Computed values

Sc3Ag2Ga4 in C2/m | DFT (r2SCAN) | formation energy: -0.54 eV per atom
TaRh₂ in I4₁/amd, tetragonal | MACE-MPA-0 (machine-learned potential) | formation energy: -0.58 eV per atom
YTeO in Cmce, orthorhombic | SCAN+rVV10 (remark: doubtful: it includes the strain energy of another functional's geometry) | formation energy: -2.55 eV per atom
BaLaAgS₃ in P2₁/m, monoclinic | DFT (r2SCAN) | formation energy: -1.93 eV per atom
YSc₅Ga₆O₁₈ in P3, trigonal | MACE-MPA-0 (machine-learned potential) | formation energy: -2.86 eV per atom
VRu₃Si₂ in P4/mmm, tetragonal | DFT (r2SCAN) (remark: doubtful: it includes the strain energy of another functional's geometry) | formation energy: -0.58 eV per atom
W₃MoCr₂ in P4/mmm, tetragonal | r2SCAN+rVV10 | formation energy: 0.12 eV per atom
Cd₄HgS₂Se₃ in R3m, rhombohedral | DFT (r2SCAN) | formation energy: -0.66 eV per atom
La3LuCo2Sn5 in Cm | BLYP (remark: doubtful: it includes the strain energy of another functional's geometry) | formation energy: -0.36 eV per atom
orthorhombic LuFeO₃ in Pnma, orthorhombic | hybrid DFT (HSE06) | formation energy: -2.69 eV per atom
Y₂Sc₈AlGaN₁₂ in Cm, monoclinic | hybrid DFT (HSE06) | formation energy: -1.75 eV per atom
CoPt₂Cu in R3m, rhombohedral | hybrid DFT (HSE06) (remark: doubtful: it includes the strain energy of another functional's geometry) | formation energy: -0.14 eV per atom
Rb2CoF4 in I4/mmm | DFT (PBEsol) | formation energy: -2.29 eV per atom
Cu₂AlBS₄ in I4̄, tetragonal | hybrid DFT (HSE06) | formation energy: -0.72 eV per atom
In₃Se₂S₂ in Imma, orthorhombic | DFT (PBEsol) | formation energy: -0.49 eV per atom
SnGe₃Te₄ in Cmc2₁, orthorhombic | DFT (LDA) (remark: doubtful: it includes the strain energy of another functional's geometry) | formation energy: -0.09 eV per atom